lanthanum yttriate (LaYO$_3$) [P3m1] / GW (G0W0@PBE) / calculated minimum direct band gap: 6.284 eV
BiSbTe$_3$, free-standing 2D crystal, biaxial in-plane strain ε = +0.8% / GGA-PBEsol / calculated minimum direct band gap: 0.987 eV
CoCd [P$\bar{6}$m2], same cell size and shape as CoZn / GGA-PBEsol / mean NN distance: 2.531 Å / avg. NN distance at the Cd site (12 neighbors): 2.545 Å
Ta$_3$Al$_3$C$_5$ [P6$_3$/mmc], 5 GPa / GGA-PBEsol / density of electronic states g(E) within roughly 0.4 eV on either side of the Fermi level: 0.249 states/eV per atom
TiMoCoAl$_5$ [P4/mmm], uniaxially strained by +0.5% along [100] / GGA-PBE / density of electronic states g(E) within roughly 0.2 eV on either side of the Fermi level: 0.727 states/eV per atom / elastic strain energy: 0.028 meV atom⁻¹ / uniaxial stress (tension positive): 0.341 GPa
Na$_2$ZnSnO$_4$ [C222$_1$] / r²SCAN / orientationally averaged effective hole mass (harmonic average): 1.449 mₑ
Cd$_2$SSe [R$\bar{3}$m] / GGA-PBE / ΔE$_f$: -0.49 eV/atom
Zr2W3N5 [R-3m], at 20 GPa / r²SCAN / mean atomic volume: 10.2 A^3/atom